When SnS<sub>2</sub>O<sub>8</sub> (#12) is calculated with r2SCAN+rVV10, the CBM effective mass is 0.80 m_0. When LiVH<sub>2</sub>P<sub>2</sub>O<sub>8</sub> (#18) is calculated with r2SCAN+U, the CBM effective mass is 3.90 m_0. We ran r2SCAN+rVV10 on C<sub>8</sub>H<sub>8</sub>ClNO<sub>2</sub> (#4) and found that its CBM effective mass is 5.50 m_0. We ran r2SCAN+rVV10 on C<sub>12</sub>H<sub>16</sub>O<sub>2</sub> (#2) and found that its CBM effective mass is 3.50 m_0. When AgPuO<sub>5</sub>P (#15) is calculated with r2SCAN meta-GGA, the CBM effective mass is 6.60 m_0. We ran r2SCAN+rVV10 on K<sub>6</sub>IBr<sub>3</sub>Cl<sub>2</sub> (#12) and found that its CBM effective mass is 0.40 m_0. We ran r2SCAN meta-GGA on HgAg<sub>2</sub>SiSeS<sub>3</sub> (#8) and found that its CBM effective mass is 0.19 m_0. When Na<sub>2</sub>ClF (#129) is calculated with r2SCAN meta-GGA, the CBM effective mass is 0.47 m_0. When VAg<sub>7</sub>F<sub>12</sub> (#148) is calculated with r2SCAN meta-GGA, the CBM effective mass is 14.00 m_0. We ran r2SCAN meta-GGA on Ag<sub>2</sub>Mo<sub>2</sub>O<sub>11</sub>Se<sub>2</sub> (#15) and found that its CBM effective mass is 9.10 m_0. When MgH4S2Cl2 (C2/m) is calculated with r2SCAN+rVV10, the CBM effective mass is 0.40 m_0. When La<sub>2</sub>HBr<sub>3</sub> (#12) is calculated with r2SCAN+rVV10, the CBM effective mass is 1.50 m_0. When UPd₂S₄ (I4₁/a, #88) is calculated with r2SCAN meta-GGA, the CBM effective mass is 11.00 m_0. When TbK<sub>2</sub>IO<sub>6</sub> (#225) is calculated with r2SCAN meta-GGA, the CBM effective mass is 0.52 m_0. We ran r2SCAN+rVV10 on C<sub>20</sub>H<sub>26</sub>N<sub>4</sub>NiO<sub>8</sub> (#2) and found that its CBM effective mass is 7.20 m_0. When Re<sub>3</sub>TlSe<sub>4</sub>Cl<sub>2</sub> (#2) is calculated with r2SCAN+rVV10, the CBM effective mass is 1.40 m_0.